crystal, space group, system, functional, ordering energy from a machine-learned potential [meV atom⁻¹]
lithium zinc oxide Li2ZnO2, "Fdd2, no. 43", pair: Li Zn, "a learned potential, in random cells that it relaxed and DFT didn't", 52
Sc2Ti2B5C, "Cmcm, no. 63", pair: Sc Ti, "a learned potential, in random cells that it relaxed and DFT didn't", 10
KLiCd3S4, R3m, pair: Cd Li, "a learned potential, in random cells that it relaxed and DFT didn't", 39